First-principles data

r²SCAN+rVV10 predicts that a Si atom (in CH3Cl2Si; bonded to C and 2 Cl, and to O of the surface) of reacted SiMeCl3 (split into CH3Cl2Si (on Hf and O) and Cl (on Hf)) on hydroxylated monoclinic HfO2(-111), with 2.3 terminal OH and 2.3 bridging OH per nm² (coverage 0.76 per nm²) (remark: other products may be lower) has a silicon–carbon bond length of 1.83 angstrom, a distance from Si to its nearest bonded Cl neighbour of 2.08 angstrom, a length of the longest silicon–chlorine bond of 2.11 angstrom, a Si–O bond length to the surface of 1.58 angstrom and a Δz above the uppermost heavy atom of the adsorbate-free surface of 1.4 angstrom.